EtCOOH adsorbed on bare Ru(0001), non-dissociative adsorption, θ = 0.99 nm⁻² by r2SCAN+rVV10 -> shortest O-Ru bond length between adsorbate and surface 2.14 Å, largest change in C–O bond distance upon adsorption -0.047 Å, largest change in O–H bond distance upon adsorption 0.035 Å
EtOH adsorbed on bare RuO2(110), non-dissociative adsorption, θ = 0.85 nm⁻² by vdW-DF2 -> shortest O-Ru bond length between adsorbate and surface 2.22 Å
O2 adsorbed on bare RuAl(110), coverage 1.00 per nm², intact by r2SCAN+rVV10 (remark: at best metastable, as a reacted form is lower in r2SCAN+rVV10) -> shortest O-Ru bond length between adsorbate and surface 1.93 Å, largest Δd(O-O) on adsorption 0.178 Å